DFT results

At the DFT-HSE06 level, P on the Si site paired with Ga on the Si site in quartz (SiO2) (P3221) (charge +1, spin 1/2, about C1 symmetry, nucleus: Si with 4 O at 1.60 to 1.64 Å, 3.87 Å from the atom with the most spin) (remark: HSE06, which gave the structure, may spread the hole too far) shows a net spin within the atom's Voronoi cell of 0.000 electrons and a d-projected spin magnetization within the atom's PAW sphere of 0.001 electrons. According to r2SCAN on HSE06 geometries, a substitutional Y impurity in diamond (C) (charge +2, spin 3/2, about C3v symmetry, nucleus: C with 4 C at 1.52 to 1.55 Å, 2.21 Å from the atom with the most spin, mean of 3 alike) (remark: the ground state is unsure) has a net spin within the atom's Voronoi cell of 0.034 electrons.